Calculated properties

At the rev-vdW-DF2 level, a single Hf_Ti substitution 0.2 Å below the (100) surface of TiN shows a Hf height above the topmost atoms of the clean surface of -0.02 Å, a Hf offset from the lattice site of 0.15 Å, a nearest-neighbor Hf–N distance of 2.08 Å, a nearest-neighbor Hf–Ti distance of 3.05 Å, a Bader charge on Hf of 2.05 e and a maximum displacement of the host atoms of 0.06 Å. According to DD-r2SCAN, a W dopant on a Ga site (W_Ga) in zinc-blende AsGa (in its lowest form at each charge) (remark: the spin is unsure) has a trap level Et − Ev (1-/0) of 1.32 eV, a pressure derivative of the (0/-1) level position above the valence-band maximum of -2 meV/GPa and a linear pressure coefficient of E_CBM − ε(0/-1) of 116 meV/GPa. At the r2SCAN with HSE06 band edges level, C on O's site in Aurivillius-phase SrBi2Ta2O9 in Cmc21 (on the 8b site with 1 Ta neighbours at a mean 1.89 Å, in the growth that favours it most, with chemical potentials relative to the elements of -0.5 eV for C and -2.25 eV for O) (remark: a lower state may be missing; not checked against measurements) shows an E_f(q = +4, EF = E_VBM) of -6.65 eV, an E_f(q = 0, EF = E_VBM) of 5.45 eV and an E_f(q = -2, EF = E_VBM) of 10.64 eV. At the r2SCAN level, the V_Si–S complex in Si2V in P6222 (S next to 5 V and 7 Si) (remark: rough, from a coarse k-mesh) shows a defect relaxation volume of -0.1 Å3.